- Ti-Ag-Al compound Ti7AgAl24 (P4/mmm): DFT (r2SCAN) bulk modulus B_0 112 GPa
- CrGeO4 (I4_1md): r2SCAN+U bulk modulus B_0 255 GPa
- Tm-Au compound TmAu4 (I4/m): DFT (r2SCAN) bulk modulus B_0 134 GPa
- Sn4SbTe3 (I4/mmm): r2SCAN+rVV10 bulk modulus B_0 49 GPa
- Ti3C2P (P6_3/mmc): DFT (r2SCAN) bulk modulus B_0 215 GPa
- NaInGeSe4 (I-4): r2SCAN+rVV10 bulk modulus B_0 23 GPa
- gallium tin bismuth telluride (Ga4SnBi2Te) (I-42m): r2SCAN+rVV10 bulk modulus B_0 45 GPa
- ferrous aluminate (I4_1/amd): DFT (r2SCAN) bulk modulus B_0 208 GPa [lab value: FeAl2O4 (Fd-3m): bulk modulus 211 GPa]
- niobium copper silicide (Nb4CuSi) (P4/mcc): r2SCAN+rVV10 bulk modulus B_0 197 GPa
- gold thallium antimonide (Au2TlSb2) (C2/m): r2SCAN+rVV10 bulk modulus B_0 55 GPa
- Cs-K-Au compound Cs2K2Au (P4/mmm): r2SCAN+rVV10 bulk modulus B_0 5 GPa
- niobium platinum oxide (Nb5Pt3O) (P6_3/mcm): DFT (r2SCAN) bulk modulus B_0 247 GPa
- Ta3GeC2 (P6_3/mmc): DFT (r2SCAN) bulk modulus B_0 251 GPa
- Zr3Ga5 (Cmcm): DFT (r2SCAN) bulk modulus B_0 120 GPa
- potassium lithium telluride (KLiTe2) (C2): r2SCAN+rVV10 bulk modulus B_0 20 GPa
- magnesium cadmium telluride (MgCd3Te4) (Amm2): r2SCAN+rVV10 bulk modulus B_0 42 GPa
- Na-Pt-Zn compound NaPt2Zn4 (P4_2/mnm): DFT (r2SCAN) bulk modulus B_0 85 GPa
- Zr-Au-In compound Zr6AuIn (Pm-3): DFT (r2SCAN) bulk modulus B_0 112 GPa
- ZrMo7S16 (Cm): r2SCAN+D4 bulk modulus B_0 55 GPa
- RuIrO4 (Cmmm): DFT (r2SCAN) bulk modulus B_0 285 GPa
- B3 zinc monoxide: DFT (r2SCAN) bulk modulus B_0 150 GPa [lab value: ZnO (P63mc): bulk modulus 139.4 GPa (adiabatic)]
- Ca-Cu compound Ca2Cu3 (Cmcm): DFT (r2SCAN) bulk modulus B_0 48 GPa
- calcium zinc hafnium oxide (Ca7ZnHf12O32) (Cm): DFT (r2SCAN) bulk modulus B_0 107 GPa
- scandium indium fluoride (ScInF6) (R-3): DFT (r2SCAN) bulk modulus B_0 13 GPa